Calculated properties

r2SCAN run on orthorhombic LaGe (Pnma) finished: mean E_vac for a set of vacancies = 1.61 eV
r2SCAN run on MnFe2Ge3 (Cmmm) finished: mean E_vac for a set of vacancies = 1.46 eV
r2SCAN run on tetragonal LaCu2Ge2 (I4/mmm) finished: mean E_vac for a set of vacancies = 1.63 eV
r2SCAN run on tetragonal Pd5InAl2 (I4/mmm) finished: mean E_vac for a set of vacancies = 0.78 eV
PBEsol run on α-NbPd3 finished: mean E_vac for a set of vacancies = 1.83 eV
r2SCAN run on L12-ordered CrPt3 finished: mean E_vac for a set of vacancies = 1.21 eV
r2SCAN run on D019 Co3Pt finished: mean E_vac for a set of vacancies = 1.86 eV
r2SCAN run on Ti2TaSi6 (C222) finished: mean E_vac for a set of vacancies = 2.84 eV